Relaxed structures from a DFT study of an adatom of Ni on free-standing monolayer WS2 (2H) under 4% biaxial tension

They can include metastable forms and reference structures, such as a clean host or a free molecule. Learned potentials proposed many of the starting structures, and made any amorphous part.

A slab (NiS72W36, charge +1, net moment 1 μB), relaxed in r2SCAN+rVV10:
109
Lattice="19.7807 0 0 -9.8903 17.1306 0 0 0 19" pbc="T T F"
S 0.003 1.911 7.5
S 3.3 1.904 7.499
S 6.594 1.904 7.496
S 9.889 1.904 7.496
S 13.184 1.904 7.498
S 16.48 1.911 7.5
S -1.649 4.761 7.494
S 1.65 4.761 7.494
S 4.946 4.758 7.496
S 8.241 4.757 7.496
S 11.537 4.758 7.495
S 14.834 4.761 7.494
S -3.297 7.614 7.492
S -0.001 7.614 7.492
S 3.295 7.611 7.495
S 6.594 7.611 7.499
S 9.889 7.611 7.499
S 13.188 7.611 7.494
S -4.943 10.467 7.494
S -1.649 10.468 7.492
S 1.646 10.467 7.494
S 4.94 10.462 7.5
S 8.242 10.462 7.505
S 11.543 10.462 7.5
S -6.585 13.323 7.5
S -3.294 13.324 7.494
S -0.003 13.324 7.494
S 3.288 13.323 7.5
S 6.579 13.316 7.508
S 9.904 13.316 7.509
S -8.237 16.182 7.505
S -4.944 16.181 7.499
S -1.649 16.181 7.495
S 1.646 16.181 7.498
S 4.939 16.182 7.504
S 8.242 16.196 7.508
W 0.011 0.013 9.026
W 3.301 0.003 9.025
W 6.595 0.002 9.019
W 9.888 0.002 9.019
W 13.182 0.003 9.024
W 16.471 0.013 9.026
W -1.649 2.862 9.02
W 1.652 2.862 9.019
W 4.947 2.856 9.019
W 8.242 2.855 9.019
W 11.536 2.856 9.019
W 14.831 2.862 9.018
W -3.298 5.713 9.016
W 0 5.713 9.016
W 3.297 5.71 9.017
W 6.593 5.708 9.019
W 9.89 5.708 9.019
W 13.186 5.71 9.017
W -4.943 8.564 9.016
W -1.649 8.565 9.015
W 1.646 8.564 9.016
W 4.941 8.558 9.019
W 8.242 8.56 9.025
W 11.542 8.558 9.019
W -6.587 11.417 9.02
W -3.295 11.42 9.016
W -0.003 11.42 9.016
W 3.29 11.417 9.02
W 6.588 11.404 9.027
W 9.896 11.404 9.027
W -8.225 14.279 9.026
W -4.937 14.276 9.019
W -1.649 14.276 9.017
W 1.64 14.276 9.018
W 4.927 14.279 9.026
W 8.241 14.276 8.989
S 0.005 1.92 10.542
S 3.301 1.909 10.543
S 6.595 1.904 10.542
S 9.888 1.904 10.541
S 13.183 1.909 10.542
S 16.478 1.92 10.541
S -1.649 4.766 10.54
S 1.649 4.764 10.54
S 4.945 4.758 10.541
S 8.242 4.757 10.542
S 11.538 4.758 10.541
S 14.834 4.764 10.54
S -3.296 7.614 10.538
S -0.002 7.614 10.538
S 3.292 7.61 10.54
S 6.59 7.607 10.543
S 9.893 7.607 10.542
S 13.191 7.61 10.54
S -4.939 10.465 10.54
S -1.649 10.467 10.538
S 1.642 10.465 10.54
S 4.933 10.456 10.542
S 8.242 10.459 10.546
S 11.55 10.455 10.542
S -6.576 13.32 10.542
S -3.291 13.322 10.54
S -0.006 13.322 10.54
S 3.279 13.321 10.541
S -8.234 16.184 10.546
S -4.938 16.18 10.542
S -1.649 16.179 10.541
S 1.641 16.18 10.542
S 4.936 16.184 10.545
S 6.561 13.306 10.561
S 9.922 13.305 10.561
S 8.241 16.216 10.561
Ni 8.242 14.276 11.508

A slab (NiS72W36, charge +1, net moment 1 μB), relaxed in rev-vdW-DF2:
109
Lattice="19.801 0 0 -9.9005 17.1482 0 0 0 19" pbc="T T F"
S 0.003 1.911 7.488
S 3.303 1.906 7.487
S 6.601 1.906 7.484
S 9.899 1.906 7.484
S 13.198 1.906 7.487
S 16.498 1.912 7.488
S -1.65 4.765 7.483
S 1.652 4.766 7.483
S 4.952 4.763 7.484
S 8.25 4.762 7.484
S 11.549 4.763 7.483
S 14.85 4.766 7.482
S -3.299 7.622 7.481
S 0 7.622 7.481
S 3.299 7.619 7.483
S 6.602 7.619 7.487
S 9.9 7.619 7.487
S 13.202 7.619 7.482
S -4.949 10.479 7.483
S -1.65 10.479 7.481
S 1.649 10.479 7.483
S 4.947 10.474 7.489
S 8.251 10.473 7.494
S 11.554 10.474 7.489
S -6.593 13.337 7.488
S -3.297 13.338 7.482
S -0.002 13.337 7.482
S 3.294 13.337 7.488
S 6.591 13.332 7.501
S 9.91 13.332 7.501
S -8.245 16.199 7.494
S -4.948 16.198 7.487
S -1.65 16.197 7.483
S 1.648 16.198 7.486
S 4.945 16.199 7.493
S 8.251 16.206 7.501
W 0.012 0.011 9.026
W 3.305 0.003 9.024
W 6.603 0.001 9.018
W 9.898 0.002 9.017
W 13.196 0.003 9.023
W 16.489 0.012 9.026
W -1.65 2.864 9.019
W 1.654 2.864 9.018
W 4.953 2.859 9.018
W 8.25 2.858 9.017
W 11.548 2.859 9.017
W 14.847 2.864 9.017
W -3.3 5.718 9.015
W 0.001 5.718 9.015
W 3.301 5.716 9.016
W 6.601 5.714 9.018
W 9.901 5.714 9.018
W 13.2 5.716 9.016
W -4.948 8.573 9.015
W -1.65 8.574 9.014
W 1.649 8.573 9.015
W 4.947 8.568 9.018
W 8.251 8.569 9.024
W 11.554 8.568 9.018
W -6.595 11.429 9.019
W -3.298 11.431 9.015
W -0.002 11.431 9.014
W 3.296 11.43 9.019
W 6.597 11.416 9.026
W 9.905 11.416 9.026
W -8.234 14.295 9.026
W -4.943 14.29 9.018
W -1.65 14.291 9.015
W 1.643 14.29 9.017
W 4.934 14.295 9.025
W 8.25 14.291 8.996
S -1.65 4.77 10.549
S 1.651 4.769 10.549
S 14.85 4.769 10.549
S -3.299 7.622 10.547
S -0.001 7.622 10.548
S 3.296 7.618 10.549
S 13.205 7.618 10.549
S -4.944 10.476 10.549
S -1.65 10.478 10.547
S 1.645 10.476 10.549
S -3.295 13.336 10.549
S -0.005 13.336 10.549
S -1.65 16.196 10.55
S 0.006 1.92 10.552
S 3.304 1.911 10.552
S 6.602 1.906 10.551
S 9.899 1.906 10.55
S 13.197 1.911 10.551
S 16.495 1.921 10.551
S 4.95 4.764 10.551
S 8.251 4.762 10.551
S 11.551 4.763 10.55
S 6.598 7.615 10.552
S 9.904 7.615 10.552
S 4.94 10.468 10.552
S 8.251 10.47 10.556
S 11.561 10.467 10.552
S -6.584 13.335 10.552
S 3.285 13.335 10.551
S 6.562 13.316 10.581
S 9.939 13.315 10.581
S -8.242 16.201 10.556
S -4.943 16.196 10.552
S 1.643 16.196 10.551
S 4.941 16.201 10.556
S 8.25 16.24 10.581
Ni 8.251 14.293 11.519

A slab (NiS72W36), relaxed in rev-vdW-DF2:
109
Lattice="19.801 0 0 -9.9005 17.1482 0 0 0 19" pbc="T T F"
S 0 1.912 7.507
S 3.305 1.908 7.502
S 6.6 1.907 7.498
S 9.9 1.906 7.495
S 13.2 1.906 7.498
S 16.496 1.908 7.502
S -1.652 4.765 7.498
S 1.652 4.765 7.498
S 4.951 4.763 7.498
S 8.251 4.764 7.497
S 11.55 4.763 7.496
S 14.85 4.763 7.498
S -3.3 7.622 7.494
S 0 7.62 7.495
S 3.301 7.622 7.495
S 6.601 7.621 7.496
S 9.901 7.621 7.497
S 13.2 7.621 7.496
S -4.95 10.478 7.494
S -1.65 10.479 7.493
S 1.65 10.479 7.493
S 4.95 10.478 7.495
S 8.252 10.479 7.499
S 11.55 10.479 7.498
S -6.6 13.335 7.498
S -3.301 13.338 7.495
S 0 13.337 7.493
S 3.301 13.338 7.495
S 6.6 13.335 7.498
S 9.901 13.332 7.503
S -8.245 16.192 7.507
S -4.948 16.196 7.497
S -1.649 16.195 7.494
S 1.649 16.195 7.494
S 4.948 16.196 7.498
S 8.245 16.192 7.507
W 0 0 9.004
W 3.313 0.008 9.037
W 6.604 -0.001 9.029
W 9.9 0 9.028
W 13.196 -0.001 9.029
W 16.488 0.007 9.037
W 1.663 2.865 9.037
W 4.954 2.86 9.035
W 8.252 2.858 9.03
W 11.549 2.858 9.03
W 14.847 2.86 9.035
W 18.138 2.865 9.037
W -3.302 5.719 9.029
W 0 5.717 9.031
W 3.302 5.72 9.03
W 6.601 5.717 9.03
W 9.901 5.716 9.03
W 13.2 5.717 9.03
W -4.95 8.574 9.028
W -1.65 8.575 9.027
W 1.65 8.575 9.027
W 4.95 8.574 9.029
W 8.25 8.573 9.03
W 11.551 8.573 9.03
W -6.598 11.429 9.03
W -3.299 11.431 9.027
W 0 11.432 9.026
W 3.299 11.431 9.027
W 6.598 11.429 9.03
W 9.901 11.428 9.036
W -4.949 14.289 9.031
W -1.649 14.289 9.027
W 1.649 14.289 9.027
W 4.949 14.289 9.031
W 8.251 14.275 9.037
W 11.55 14.275 9.037
S 3.306 1.909 10.57
S 6.605 1.905 10.564
S 9.9 1.904 10.562
S 13.196 1.905 10.564
S 16.494 1.909 10.57
S 0 1.951 10.606
S -1.654 4.772 10.565
S 1.654 4.772 10.566
S 4.952 4.767 10.565
S 8.251 4.764 10.563
S 11.55 4.764 10.563
S 14.849 4.767 10.564
S -3.3 7.624 10.562
S 0 7.624 10.561
S 3.3 7.625 10.562
S 6.6 7.622 10.563
S 9.901 7.62 10.563
S 13.202 7.622 10.562
S -4.947 10.478 10.562
S -1.649 10.48 10.56
S 1.649 10.48 10.56
S 4.947 10.478 10.562
S 8.248 10.475 10.565
S 11.553 10.475 10.565
S -6.595 13.329 10.565
S -3.298 13.336 10.561
S 0 13.336 10.56
S 3.298 13.336 10.561
S 6.595 13.329 10.566
S 9.901 13.33 10.571
S -8.21 16.172 10.606
S -4.941 16.195 10.565
S -1.647 16.194 10.561
S 1.647 16.194 10.561
S 4.94 16.195 10.565
S 8.21 16.173 10.606
Ni 0.002 -0.001 11.507
